Simulation summary

formula; space group; method; lattice thermal conductivity at 300 K by Slack's formula [W/(m K)]
Ca₁₅CoS₁₆; I4/mmm, #139; Slack's formula on r2SCAN's elastic constants; 5.9